formula  case  theory  remark  E^f (q = +2) [eV]  E^f (q = +1) [eV]  E^f (q = 0) [eV]  E^f (q = -1) [eV]  E^f (q = -2) [eV]
W_Hf near the amorphous HfO2/WSe2 monolayer heterointerface  3.4 Å into the amorphous HfO2 from interface 1, at a site bonded to 6 O, Fermi level at the VBM of monolayer WSe2, against bcc W and hcp Hf  HISS  one site in one model; a hybrid's energy for a metal is a doubtful reference; not checked against measurements  4.28  4.66  5.85  8.14  11.20